First-principles data

amorphous InGaZnO4 generated with a cooling rate of 3 K/ps, O atom (bonded to 1 In, 1 Ga and 2 Zn; 3.38 Å from the defect) at interstitial H (charge -1; as a hydroxyl; nearest metals Ga at 2.4 Å, In at 2.6 Å, Ga at 2.7 Å, Ga at 2.9 Å and Zn at 3.1 Å) | r2SCAN meta-GGA (remark: such values missed their lab check; a learned potential made the glass; metals trap two of the electrons, and in HSE06 such forms are almost never as stable as charge +1) | quadrupole coupling C_Q of ¹⁷O: 1.54 MHz | field-gradient asymmetry η: 0.18